First-principles data

ωB97X-D3(BJ) gives gaseous RhMeF2⁺ (quartet, cation of: difluoro(methyl)rhodium) a r(Rh-C) of 2.066 angstrom, a center-to-ligand Rh-F separation of 1.795 angstrom, a smallest C–Rh–F valence angle of 93 °, a maximum C-Rh-F angle of 95 ° and an angle between two Rh–F bonds of 172 °.